DFT results

When the band of the Si-O stretch of O bonded to Al and Si (mixed with the Al-O stretch of O bonded to Al and Si; one mode per cell) at the reacting site before the step Al-O-H* + Hf(NMe2)4 → Al-O-Hf(NMe2)3* + HNMe2 (earlier: AlMe3 monomer binds at O-H and loses Me as CH4, then H2O replaces the grafted group's Me with OH, releasing CH4 (twice)) on (101) surface of α-cristobalite SiO₂ with 4.9 Q³ silanols/nm² (lateral cell size 1.6 nm²) is calculated with r2SCAN+rVV10 (remark: such values missed their lab check in r2SCAN+rVV10), the harmonic wavenumber is 1114 cm-1 and the harmonic wavenumber with D in place of H is 1121 cm-1.